- indium gallium zinc oxide (space group P2/m), Ga_Zn-Zn_Ga, cation-ordered structure, total magnetic moment 1 μB for q = +1 and 0 μB for q = 0, metastable configuration at q = +1: HISS (remark: such values missed their lab check) ħω_eff, charge state q = +1, along the +1/0 configuration coordinate 26 meV, Franck–Condon shift dFC in charge state 0, from the geometry of charge state +1 1.39 eV, Huang–Rhys factor S for relaxation in charge state 0 from the geometry of charge state +1 41, ħω_eff, charge state q = 0, along the +1/0 configuration coordinate 30 meV, photoluminescence linewidth at 0 K for recombination of a conduction-band electron with the defect in charge state +1 0.53 eV
- zinc-blende SiGe, V_Ge-H_i, ordered compound, not a random alloy, M_tot(q = 0) = 1 μB, M_tot(q = -1) = 0 μB: DD-r2SCAN (remark: the same atoms are lower as another defect; the spin is unsure; a lower electronic state was found; such values missed their lab check) ħω_eff, charge state q = 0, along the 0/-1 configuration coordinate 14 meV, Franck–Condon shift dFC in charge state -1, from the geometry of charge state 0 0.35 eV, Huang–Rhys factor S for relaxation in charge state -1 from the geometry of charge state 0 25, ħω_eff, charge state q = -1, along the 0/-1 configuration coordinate 14 meV
- hexagonal lanthanum sesquioxide, Fe_La center, total magnetic moment 6 μB for q = +3 and 7 μB for q = +2, metastable configuration at q = +3: r2SCAN meta-GGA (remark: the same atoms are lower as another defect; may be a broken-symmetry spin state; the spin is unsure; a lower electronic state was found; such values missed their lab check) ħω_eff, charge state q = +3, along the +3/+2 configuration coordinate 31 meV, Franck–Condon shift dFC in charge state +2, from the geometry of charge state +3 1.14 eV, Huang–Rhys factor S for relaxation in charge state +2 from the geometry of charge state +3 30, ħω_eff, charge state q = +2, along the +3/+2 configuration coordinate 33 meV, photoluminescence linewidth at 0 K for recombination of a conduction-band electron with the defect in charge state +3 0.53 eV
- monoclinic HfO2 (space group P21/c), Al on Hf's site next to Al on Hf's site, net spin 1 μB at charge -1 and 0 μB at charge -2, in a metastable form at charge -1: r2SCAN meta-GGA (remark: one charge is never the lowest (negative U); such values missed their lab check) ħω_eff, charge state q = -1, along the -1/-2 configuration coordinate 28 meV, Franck–Condon shift dFC in charge state -2, from the geometry of charge state -1 1.25 eV, Huang–Rhys factor S for relaxation in charge state -2 from the geometry of charge state -1 31, ħω_eff, charge state q = -2, along the -1/-2 configuration coordinate 35 meV, photoluminescence linewidth at 0 K for recombination of a conduction-band electron with the defect in charge state -1 0.60 eV
- beta-Ga2O3 (space group C2/m), vacancy of Ga next to interstitial H, on the Ga site with 4 O neighbours at a mean 1.84 Å, net spin 1 μB at charge +1 and 2 μB at charge 0, in a metastable form at charge +1: r2SCAN meta-GGA (remark: may be a broken-symmetry spin state; one charge is never the lowest (negative U); the spin is unsure; such values missed their lab check) ħω_eff, charge state q = +1, along the +1/0 configuration coordinate 33 meV, Franck–Condon shift dFC in charge state 0, from the geometry of charge state +1 0.90 eV, Huang–Rhys factor S for relaxation in charge state 0 from the geometry of charge state +1 20, ħω_eff, charge state q = 0, along the +1/0 configuration coordinate 37 meV, photoluminescence linewidth at 0 K for recombination of a conduction-band electron with the defect in charge state +1 0.45 eV